According to LAK on r2SCAN geometries, a Zn atom (bonded to 4 O; 3.57 Å from the defect) (the lower in coupling of 2 such) at an O vacancy (charge 0; the missing O was bonded to 1 In and 3 Zn; nearest metals Zn at 1.7 Å, Zn at 1.7 Å, Zn at 1.7 Å, In at 2.5 Å and In at 3.4 Å) in a-In-Zn-O (cation ratio In:Zn = 1:5) (remark: such values missed their lab check; a learned potential made the glass) has a quadrupole coupling C_Q of ⁶⁷Zn of 16.1 MHz.